1. WSeTe, sheet: rev-vdW-DF2 (remark: doubtful) CBM depth below vacuum 3.4 eV